Q: What does r2SCAN+rVV10 give for K adatom on free-standing O-doped 1H-WSe2 monolayer (one upper-face Se replaced by O) (TS for passing through the sheet)?
A: The shortest K-Se distance is 2.63 Å and the deformation energy of the sheet is 6.52 eV.